Calculated properties

SrCaTi2O6 [I-42m, #121], under biaxial strain of -3% in the (001) plane / rSCAN / theoretical E_g (direct) 2.816 eV